Simulation summary

- In2O3 in Pbcn, #60, under biaxial strain of +0.5% in the (001) plane: MACE-MPA-0 (machine-learned potential) energy difference ΔE with respect to the unstrained lattice 0.530 meV/atom, average in-plane normal stress (+ tensile, − compressive) 1.319 GPa
- MgZnO2 in P-4m2, +1.5% biaxial strain in the (001) plane: GGA-PBE energy difference ΔE with respect to the unstrained lattice 1.658 meV/atom, average in-plane normal stress (+ tensile, − compressive) 1.391 GPa
- ordered Mg0.75Zn0.25O in Pm-3m, #221, shear strain of +3.6% between the [001] and [110] directions: PBE+D3(BJ) energy difference ΔE with respect to the unstrained lattice 4.904 meV/atom, shearing stress 4.726 GPa
- In3P2As in P3m1, +1.5% biaxial strain in the (0001) plane: SCAN energy difference ΔE with respect to the unstrained lattice 4.672 meV/atom, average in-plane normal stress (+ tensile, − compressive) 2.124 GPa
- ordered Ba0.5Sr0.5TiO3 in P4/mmm, #123, under biaxial strain of -1% in the (110) plane: PET-MAD-S 1.6 (machine-learned potential) energy difference ΔE with respect to the unstrained lattice 2.923 meV/atom, average in-plane normal stress (+ tensile, − compressive) -3.830 GPa
- baddeleyite-type TiO2, under biaxial strain of +1.6% in the (001) plane: GGA-PBE energy difference ΔE with respect to the unstrained lattice 5.282 meV/atom, average in-plane normal stress (+ tensile, − compressive) 4.909 GPa
- YSc6N7 in R-3m, #166, -1.5% biaxial strain parallel to (0001), zero out-of-plane strain: PET-OMat-S (machine-learned potential) energy difference ΔE with respect to the unstrained lattice 8.266 meV/atom, average in-plane normal stress (+ tensile, − compressive) -7.594 GPa
- ZrTaVSi6 in P2, #3, +0.75% strain applied along the [010] axis: PET-MAD-S 1.6 (machine-learned potential) energy difference ΔE with respect to the unstrained lattice 0.846 meV/atom, uniaxial stress (+ tensile, − compressive) 2.522 GPa
- delta-H3AlO3, under biaxial strain of -1% in the (001) plane: MACE-MPA-0 (machine-learned potential) energy difference ΔE with respect to the unstrained lattice 1.135 meV/atom, average in-plane normal stress (+ tensile, − compressive) -2.685 GPa
- ordered CdS0.5Se0.5 in R3m, #160, -3% biaxial strain parallel to (0001), zero out-of-plane strain: Stillinger-Weber (force field) energy difference ΔE with respect to the unstrained lattice 21.86 meV/atom, average in-plane normal stress (+ tensile, − compressive) -4.677 GPa
- Hf2TiNiSi8 in Pm, #6, +4.5% biaxial strain parallel to (001), zero out-of-plane strain: PET-OMat-S (machine-learned potential) energy difference ΔE with respect to the unstrained lattice 44.23 meV/atom, average in-plane normal stress (+ tensile, − compressive) 9.252 GPa
- wurtzite ZnTe, under biaxial strain of +1.5% in the (0001) plane: GGA-PBEsol energy difference ΔE with respect to the unstrained lattice 3.898 meV/atom, average in-plane normal stress (+ tensile, − compressive) 1.516 GPa
- tetragonal perovskite BaTiO3, under biaxial strain of +0.8% in the (100) plane: GGA-PBEsol energy difference ΔE with respect to the unstrained lattice 1.222 meV/atom, average in-plane normal stress (+ tensile, − compressive) 1.834 GPa
- HfGeO4 in I41/a, #88, +0.75% strain applied along the [110] axis: SevenNet-0 (machine-learned potential) energy difference ΔE with respect to the unstrained lattice 0.411 meV/atom, uniaxial stress (+ tensile, − compressive) 1.662 GPa
- GaAl2PAs2 in I-4m2, #119, +3% biaxial strain parallel to (001), zero out-of-plane strain: GGA-PBE energy difference ΔE with respect to the unstrained lattice 18.85 meV/atom, average in-plane normal stress (+ tensile, − compressive) 4.235 GPa
- B3 ZnO, -0.8% strain applied along the [111] axis: GGA-PBE energy difference ΔE with respect to the unstrained lattice 0.583 meV/atom, uniaxial stress (+ tensile, − compressive) -1.265 GPa